Computed values

1. VFe2Pt9 (No. 123), neutral vanadium on the Fe site, 48-atom cell, from the pure elements: PBEsol defect formation enthalpy ΔH_f -1.2 eV
2. Mg2Au3Bi (No. 123), (1 0 1) slab, 9.5 Å film: PBEsol WF 3.9 eV
3. AuSn5P4 (No. 139): HSE06 near-Fermi-level density of states (DOS, window half-width ≈ 0.2 eV) 0.349 states/eV per atom
4. Co3Si2Ge2 (Cm): r2SCAN density ρ 6.868 g/cm3, mean distance to the closest neighbouring atom 2.324 Å, unit-cell edge length a 11.01 Å, unit cell dimension b 3.623 Å, unit-cell parameter c 4.689 Å, β (conventional cell) 102.2 deg
5. Nb2Co3Cu (No. 40), (1 1 0) slab, 8.5 Å film: vdW-DF2 near-Fermi-level density of states (DOS, window half-width ≈ 0.2 eV) 1.506 states/eV per atom, spin polarization near the Fermi level -9.22 %, largest atomic spin magnetic moment 1.196 μB
6. 9R-BaRuO3 (No. 166): SCAN+rVV10 near-Fermi-level density of states (DOS, window half-width ≈ 0.4 eV) 0.585 states/eV per atom
7. Bi5Sb7, (010) slab, about 13 Å thick ({11-20} on the underlying hexagonal axes): HISS calculated electronic band gap 0.4 eV
8. TaRuCoAl (No. 216), Zn substitutional on Al, 1 in 8: vdW-DF2 near-Fermi-level density of states (DOS, window half-width ≈ 0.4 eV) 0.580 states/eV per atom, spin polarization near the Fermi level 41.01 %, net magnetic moment of the simulation cell (spin only) 6.644 μB, largest atomic spin magnetic moment 0.750 μB
9. Hf2CoNiSi2 (No. 160), neutral Ni on the Si site (next to 3 Co and 1 Ni), 24-atom cell: PBEsol near-Fermi-level density of states (DOS, window half-width ≈ 0.4 eV) 0.830 states/eV per atom, net magnetic moment of the simulation cell (spin only) 0.000 μB, largest atomic spin magnetic moment 0.000 μB
10. TaNb4Ti2C7 (No. 166): PBEsol enthalpy of formation -0.7 eV/atom
11. LaRu2P2 (I4/mmm), (101) surface, 11.3 Å film: PBEsol surface formation energy 1.8 J/m2
12. C15 NbCo2, Ir substitutional on Nb, 1 in 8: LDA (remark: doubtful) net magnetic moment of the simulation cell (spin only) 0.045 μB, largest atomic spin magnetic moment 0.003 μB
13. RhPt3Zn4 (No. 123), Ga substitutional on Zn, 1 in 16: r2SCAN (remark: doubtful: the cells may differ in a second way, such as a distortion that only some of them made, so their differences needn't come from the stated change) unit-cell edge length a 4.115 Å, unit-cell parameter c 6.583 Å, average of the 8 shortest interatomic distances from the doping site 2.613 Å, ΔV_atom/V_atom 0.613 %
14. Zr2I2BrCl (P1): r2SCAN+D3(BJ) hole conductivity effective mass (directional harmonic mean) 1.068 m_e, G_H 15.57 GPa, E_Hill 38.58 GPa, ΔH_mix relative to ZrICl (Cm) and ZrIBr (Cm) 1.849 meV/atom, Poisson's ratio (Voigt–Reuss–Hill average) 0.239
15. MgSc3In2, (110) slab, about 8 Å thick: HSEsol WF 4.1 eV
16. Co8Al7W (No. 139), close pair: r2SCAN+rVV10 near-Fermi-level density of states (DOS, window half-width ≈ 0.4 eV) 0.409 states/eV per atom, spin polarization near the Fermi level 46.01 %, net magnetic moment of the simulation cell (spin only) 7.998 μB, largest atomic spin magnetic moment 0.748 μB
17. Pd8InAl2 (C2/m): HSE12 near-Fermi-level density of states (DOS, window half-width ≈ 0.4 eV) 0.257 states/eV per atom
18. Fe2Si3 (No. 164), Al substitutional on Fe, 1 in 18: optB86b-vdW (remark: doubtful: it includes the strain energy of another functional's geometry) substitutional energy 1.3 eV
19. IrRhCo2 (No. 119): HSEsol near-Fermi-level density of states (DOS, window half-width ≈ 0.2 eV) 0.634 states/eV per atom, spin polarization near the Fermi level 9.52 %, largest atomic spin magnetic moment 2.250 μB
20. GdNbO4 (No. 13), (0 1 0) slab, 10.9 Å film: HSE06 (remark: doubtful: it includes the strain energy of another functional's geometry) surface formation energy 1.3 J/m2
21. La4YSn3 (No. 140): r2SCAN+SOC near-Fermi-level density of states (DOS, window half-width ≈ 0.4 eV) 1.001 states/eV per atom
22. Ti8Co6PdPt (No. 10): MACE-MPA-0 (machine-learned potential) bulk modulus K 158 GPa
23. low-cristobalite AlPO4, Pb substitutional on Al, 1 in 4: PBEsol net magnetic moment of the simulation cell (spin only) 1 μB, largest atomic spin magnetic moment 0.213 μB
24. La3In2 (No. 71), (0 1 0) slab, 3.7 Å film: PBEsol surface formation energy 1.2 J/m2